HSE06 on r²SCAN geometries run on amorphous oxide with a metal composition of In:Ga:Zn = 1:3:6, O vacancy (charge +1; the missing O was bonded to 1 Ga and 2 Zn; nearest metals Zn at 1.7 Å, Ga at 1.7 Å, Zn at 2.3 Å, Zn at 2.6 Å and Ga at 3.3 Å) (remark: not checked against measurements; a learned potential made the glass; this form is never the stable one in HSE06) finished: In, Ga and H hyperfine-induced ESR width (SD of the full spectrum about its centre) = 61.8 mT, standard deviation of the complete electron paramagnetic resonance line shape from hyperfine coupling to all indium, gallium and hydrogen nuclei but the single largest contributor = 3.4 mT, spin participation number divided by the number of atoms in the cell (N ≈ 150) = 0.045
rev-vdW-DF2 run on Langmuir–Hinshelwood reaction Ir(CH2CHCH2)3* + H* → Ir(CH2CHCH2)2* + CH3CHCH2* on the Si termination of IrSi(011) (axis convention b < a < c) (remark: DFT didn't follow the whole path) finished: breaking Ir-C bond distance at the TS = 2.14 Å, forming C-H bond distance at the TS = 2.57 Å, magnitude of the imaginary frequency at the transition state in the rigid-slab approximation = 120 cm⁻¹, Bader charge on the adsorbate in the transition state (net) = -0.66 e, zero-point energy correction to the forward activation energy = -0.05 eV
RPBE run on phosphorus at the coincidence interface of iridium (111) with silicon-terminated 3C-SiC(111), one solute atom per 0.77 nm², matched at 4:3 surface cells, rotated by 30°, SiC strained by 1.9% and 1.9% (remark: the same calculation in r2SCAN missed its lab check; an idealized interface, with no sites tried inside the SiC; the conductor would break within itself first) finished: Rice-Wang strengthening energy per solute atom (positive = strengthening, negative = embrittling), solute remaining on the Ir surface = -2.06 eV
HSE06-D3(BJ)//r²SCAN+rVV10 run on amorphous Si3N4 with surface densities of 4.3 NH2 and 4.3 NH per nm², reaction Ru(chd)(CO)3 → RuC9H8O3(NH2)* (in which the surface's Si-N bond parts, with what it took from the surface in brackets; Ru(chd)(CO)3 = tricarbonyl(1,3-cyclohexadiene)ruthenium) at a full inhibitor layer of acetylacetone (enol) (bound by Hacac + NH2* → C5H7O2* + NH3; 3.4 per nm²), less one molecule per cell,, 1.16 nm² cell (remark: not checked against measurements; a lower path may exist; its edge-sharing tetrahedra may be unusually reactive; one patch of a glass that a learned potential made; the slab has a lower form) finished: ETS relative to the separated reactants = 1.13 eV, energy barrier with respect to the adsorbed state = 1.90 eV, shift of the transition-state energy by the inhibitor, inhibited less uninhibited surface, each at its best site = 0.33 eV